Computed values

r2SCAN-D4//ωB97X-D3(BJ) gives the vapor-phase conversion of TaBr₅ and CH₃ into TaBr₄ and CH₃Br by an abstraction mechanism (remark: the same calculation in ωB97M-V missed its lab check on activation energies; strong spin-orbit coupling is left out) a H(TS) − H(separated reactants) at 298 K on the doublet (S = 1/2) surface of 11.1 kJ mol⁻¹.

RPBE ΔSCF on r2SCAN+rVV10 geometries gives a C atom (in C2H6Si; bonded to 3 H and Si; one of 2 alike) of the adsorbed product of the step SiMe3* → SiMe2* + Me* (earlier: SiMe3(NMe2) dissociates at its bond to NMe2) on pristine Al(111) (surface coverage 0.91 nm⁻²) (remark: not checked against measurements; the product may have lower forms) a C 1s core-level shift vs. C bound to 3 H and Si in gas-phase DMATMS after adding the work function of the adsorbate-free surface of -1.83 eV.

DFT-PBEsol predicts that the perovskite modification of GdScO₃ (monodomain Pnma crystal, T = 0 K, strain clamped at the stress-free state, pseudocubic axes with a ≤ b ≤ c) has a static ε_r (E ∥ a) of 24.2, a static dielectric constant along b of 24.2 and a static relative permittivity along the c axis of 28.4.

RPBE gives a single Mo adatom on one layer of pseudomorphic Cu on Co(0001) (remark: not checked against measurements; the added element's arrangement is assumed) an adatom migration barrier for hopping in the most favourable direction of 0.017 eV.

transition-state theory on optB88-vdW//r2SCAN+rVV10 predicts that the reaction O-H* + Ru(chd)(CO)3 → O-Ru(CO)3(chd·H)* (Ru(chd)(CO)3 = tricarbonyl(1,3-cyclohexadiene)ruthenium) at a full inhibitor layer of bis(dimethylamino)dimethylsilane (bound by SiMe2(NMe2)2 + H* → SiC4H12N* + C2H7N; 2.1 per nm²) on amorphous SiO₂ with 4.1 OH/nm² (A = 1.45 nm², P = 10 Pa) (remark: not checked against measurements; from a constrained structure, not a true saddle; one patch of a glass that a learned potential made; the slab has a lower form; with estimated vibrations) has a log10 of the rate constant from the adsorbed state in s⁻¹ at 250 °C of -30.2.

r2SCAN+rVV10 gives Zr on W's site beside a vacancy of Se in free-standing monolayer 2H-WSe2 (remark: such values missed their lab check) an ε(1-/2-) − E_v of 1.43 eV, an E_c − ε(1-/2-) of 0.27 eV and a CTL (-1/-2) w.r.t. vacuum of -3.92 eV.

HSE06 ΔSCF on r2SCAN+rVV10 geometries predicts that a Hf atom (in HfI3; bonded to 3 I, and to 3 O of the surface) of the adsorbed product of the step O-H* + HfI4 → O-HfI3* + HI on surface-hydroxylated (0001) α-Al₂O₃ (areal density of bridging OH = 15.3 nm⁻²) (surface coverage 0.73 nm⁻²) (remark: its lab check passed, but had no case like this; its calibration, in a metal, may not carry over; the product may have lower forms; less sure for a transition metal in a compound) has a Hf 4f7/2 BE (vs. E_vac of the adsorbate-free surface, one-point calibration to experiment) of 20.88 eV.

optB88-vdW//r2SCAN+rVV10 predicts that the reaction [C6H5S]* + Mo(CO)6 → [C6H5S]Mo(CO)5* + CO at a full inhibitor layer of benzenethiol (bound by PhSH + NH2* → C6H5S* + NH3; 3.4 per nm²) on amorphous Si3N4 with 4.3 NH2 and 4.3 NH per nm² (1.16 nm² cell) (remark: not checked against measurements; an unconfirmed saddle; its edge-sharing tetrahedra may be unusually reactive; one patch of a glass that a learned potential made; the slab has a lower form) has a ΔE_TS (vs. separated reactants) of 2.07 eV and an activation energy from the adsorbed state of 2.65 eV.

rev-vdW-DF2 predicts that CH₃CH(CH₃)NCHCHNC(CH₂)CH₃* on Ni/Si-terminated NiSi(111) has a d(C_ads–Si_surf), shortest of 1.92 Å, a d(N_ads–Si_surf), shortest of 1.77 Å, a longest carbon-carbon bond length in the adsorbate of 1.55 Å and a maximum C-N bond length within the adsorbate of 1.51 Å.

RPBE on r2SCAN+rVV10 geometries gives one Ta atom on free-standing monolayer 1H-MoS2 with O in place of one S of the upper face (remark: not checked against measurements; a lower state that displaces an atom of the sheet isn't counted) an activation energy for penetration of the sheet from its lowest-energy site of 2.75 eV.

DFT-PBEsol gives the migration of a substitutional Pd impurity atom into a neighboring V_Ta in tantalum (No. 229) (d = 2.86 Å, Δ(x, y, z) = (0.5, 0.5, 0.5) in fractional coordinates) (remark: not checked against measurements) a migration energy E_m of 1.13 eV.

HISS + transition-state theory with a kT/h prefactor gives the Si_3≡Si• defect near the interface of SiO₂ on Si-strained Si₀.₇₅Ge₀.₂₅(001) (0.8 Å into the Si0.75Ge0.25 from interface 2, total charge 0, reaction: Si-H + H′2 → Si-H′ + HH′) (remark: one path at one site in one model; the same calculation in HSE06 missed its lab check) a log10(k_forward [s⁻¹]), ZPE included, at 125 °C of -20.2, a log10(k_forward [s⁻¹]), ZPE included, at 400 °C of -6.4, a log10 of the ZPE-corrected reverse rate constant in s⁻¹ at 125 °C of -20.3 and a log10 of the ZPE-corrected reverse rate constant in s⁻¹ at 400 °C of -6.5.

HISS predicts that substitutional Rh on the Hf site (Rh(Hf)) in monoclinic hafnium oxide (No. 14) (overall spin moment 0 μB when the defect charge is -1, 1 μB when it is -2) (remark: this method missed its lab check) has an ε(1-/2-) − E_v of 4.66 eV and an E_c − ε(1-/2-) of 1.92 eV.

r2SCAN+rVV10 predicts that the reaction SiH2CH3* → SiH(CH3)* + H* (decomposition of an adsorbed fragment; the group's H moves to a surface Si atom that is bonded to its site, and its Si atom bonds to a surface Si atom that is bonded to its site) at neighbouring atoms of two dimers in one row (Si-SiH2CH3 and Si-H) on otherwise clean Si(001)-2×1 (2.36 nm² cell) (remark: not checked against measurements; a bare dimer is flat rather than buckled in some state) has a ΔE_rxn of -0.18 eV.

r2SCAN+rVV10 gives sphalerite-structure AlN:B (4.17 at.% of cations) (fully relaxed, single Al₄₆B₂N₄₈ SQS) (remark: not checked against measurements) a total energy difference with respect to the wurtzite phase of 46.2 meV per formula unit.

HSE06 on r2SCAN+rVV10 geometries gives planar-constrained hexagonal h-GaN with 8.33% of the cations replaced by Zn and 4.17% by Ta (fully relaxed, single Ga₄₂Zn₄Ta₂N₄₈ SQS) (remark: this method missed its lab check) a calculated band gap (counting any defect levels) of 2.60 eV.